## w-BN (P63mc), +1% biaxial strain in the (11-20) plane
PET-OMat-S (machine-learned potential) results
energy relative to the unstrained cell: 3.643 meV/atom
mean in-plane stress, positive in tension: 9.444 GPa

## Rb2ZnGeSe4 (I-42m), (100)-plane biaxial strain: -1%
DFT (r2SCAN) results
energy relative to the unstrained cell: 1.187 meV/atom
mean in-plane stress, positive in tension: -0.677 GPa

## Rb2Li2TeSe (Imma), +2% strain applied along the [001] axis
DFT (r2SCAN) results
energy relative to the unstrained cell: 0.844 meV/atom
uniaxial stress, positive in tension: 0.443 GPa

## Ba2Au4ZnGaIn2 (C222), (001)-plane biaxial strain: +1%
MACE-MPA-0 (machine-learned potential) results
energy relative to the unstrained cell: 0.833 meV/atom
mean in-plane stress, positive in tension: 0.526 GPa

## K2TlAsCl6 (R3), (11-20)-plane biaxial strain: +1.6%
DFT (r2SCAN) results
energy relative to the unstrained cell: 0.947 meV/atom
mean in-plane stress, positive in tension: 0.294 GPa

## rubidium potassium rhenium oxide (RbK2ReO4) (I-4), (001)-plane biaxial strain: +1.6%
DFT-PBEsol results
energy relative to the unstrained cell: 2.022 meV/atom
mean in-plane stress, positive in tension: 1.048 GPa

## zinc-blende gallium(III) arsenide (F-43m), +6.75% shear deformation between [001] and [110]
DFT (r2SCAN) results
energy relative to the unstrained cell: 19.50 meV/atom
shear stress: 4.061 GPa

## BaMg2SeS2 (Immm), +1.5% strain applied along the [001] axis
DFT (LDA) results
energy relative to the unstrained cell: 1.326 meV/atom
uniaxial stress, positive in tension: 1.319 GPa

## Ta4Nb4MnFe intermetallic (Cmmm), +0.8% strain applied along the [010] axis
DFT-PBEsol results
remark: doubtful
energy relative to the unstrained cell: 0.868 meV/atom

## zinc-blende SiGe (F-43m), (110)-plane biaxial strain: -1.2%
PET-MAD-S 1.6 (machine-learned potential) results
energy relative to the unstrained cell: 3.342 meV/atom
mean in-plane stress, positive in tension: -2.072 GPa

## wurtzite AlN (P63mc), -0.8% biaxial strain in the (11-20) plane
DFT-PBEsol results
energy relative to the unstrained cell: 1.688 meV/atom
mean in-plane stress, positive in tension: -3.158 GPa

## Mg2CdHg4S7 (R3m), +1.5% biaxial strain in the (0001) plane
r2SCAN+D4+SOC results
energy relative to the unstrained cell: 3.418 meV/atom
mean in-plane stress, positive in tension: 1.487 GPa

## gallium aluminum nitride (GaAlN2) (Cm), +0.75% strain applied along the [100] axis
DFT-PBEsol results
energy relative to the unstrained cell: 0.542 meV/atom
uniaxial stress, positive in tension: 2.122 GPa

## gallium aluminum phosphide (GaAlP2) (P-4m2), (110)-plane biaxial strain: -1.6%
DFT (r2SCAN) results
energy relative to the unstrained cell: 5.124 meV/atom
mean in-plane stress, positive in tension: -2.476 GPa

## scheelite-type barium tungsten oxide (I4_1/a), under biaxial strain of -3% in the (001) plane, other dimensions fixed
PET-MAD-S 1.6 (machine-learned potential) results
energy relative to the unstrained cell: 16.23 meV/atom
mean in-plane stress, positive in tension: -5.605 GPa

## rubidium gold copper selenide (Rb2AuCuSe2) (C2/m), +1% strain applied along the [001] axis
SevenNet-0 (machine-learned potential) results
energy relative to the unstrained cell: 0.255 meV/atom
uniaxial stress, positive in tension: 0.239 GPa